Simulation summary

CaCu4In (F-43m), +1.5% uniaxial strain along [001], other dimensions held by r²SCAN+D3(BJ) => density of states within about 0.2 eV of the Fermi level 0.445 states/eV per atom
ZrMo2Te6 (P-31m) by HISS => density of states within about 0.2 eV of the Fermi level 0.360 states/eV per atom